PBE+U run on K2CoSi2O6 (#20) finished: average volume per atom = 15.0 Å³ per atom
PBEsol run on TiRh3 (#221) finished: average DOS within approximately ±0.2 eV of the Fermi level = 0.870 states/eV per atom, average Fermi velocity = 4.204 10⁵ m/s, Tm = 2062 K [measured: melting point 1750 °C (Cu3Au type, incongruent, peritectic)]